crystal; symmetry; system; method; remark; result
tetragonal Cs₂ZnCl₄; I4/mmm, tetragonal; -; PBEsol; -; electron band mass 0.53 m₀
monoclinic Cu₂MnSiS₃Te; Cm, monoclinic; -; HSE06; not the ground state; calculated energy band gap 2.0 eV
orthorhombic V₃GaN; Cmcm, orthorhombic; -; optPBE-vdW; -; DOS within ~0.4 eV of E_F 0.823 states/eV per atom
monoclinic SnSi₃Ge₆; Cm, monoclinic; under an applied pressure of 2 GPa; PET-OMat-S (machine-learned potential); -; lowest Γ-point phonon frequency excluding acoustic modes (imaginary reported as negative) 62.74 cm-1